First-principles data

gaseous BMeBr (name: bromo(methyl)boron) was studied in PBE0-D3(BJ)//ωB97X-D3(BJ), where its first adiabatic ionization energy equals 6.70 eV.
gaseous GaCl (name: gallium monochloride) was studied in CCSD(T)//ωB97X-D3(BJ) (remark: not checked against measurements), where its first adiabatic ionization energy equals 9.94 eV, its adiabatic electron affinity equals 0.19 eV and its vertical detachment energy of the anion equals 0.31 eV.
Within r²SCAN-D4//ωB97X-D3(BJ), gaseous styrene is found to have a first adiabatic ionization energy of 8.07 eV.
gaseous (CH3)3CC(OH)CHCO was studied in ωB97M-V//ωB97X-D3(BJ) (remark: not checked against measurements), where its first adiabatic ionization energy equals 5.95 eV.
gaseous IrCl(PF3) (name: chloro(trifluorophosphine)iridium) was studied in r²SCAN-D4//ωB97X-D3(BJ) (remark: not checked against measurements), where its first adiabatic ionization energy equals 8.67 eV, its vertical EA equals 3.03 eV, its adiabatic electron affinity equals 3.34 eV and its vertical detachment energy of the anion equals 3.56 eV.
gaseous ZnCl2(NHMe2) (name: dichloro(dimethylamine)zinc) was studied in B2GP-PLYP-D3(BJ)//ωB97X-D3(BJ) (remark: not checked against measurements), where its IE_ad (cation made up of loosely associated fragments) equals 8.91 eV, its adiabatic electron affinity equals 0.38 eV and its vertical detachment energy of the anion equals 1.72 eV.
Within PBE0-D3(BJ)//ωB97X-D3(BJ), gaseous Si(GeH3)Cl3 (name: trichloro(germyl)silane) (remark: not checked against measurements) is found to have a first adiabatic ionization energy of 9.45 eV, an adiabatic electron affinity of 0.72 eV and a vertical detachment energy of the anion of 2.83 eV.
gaseous [CuCl]2 (name: copper monochloride dimer) was studied in ωB97M-V//ωB97X-D3(BJ) (remark: not checked against measurements), where its first adiabatic ionization energy equals 8.99 eV, its vertical EA equals 0.49 eV, its adiabatic EA with rearrangement of the anion equals 1.58 eV and its VDE of the anion after isomerisation equals 2.26 eV.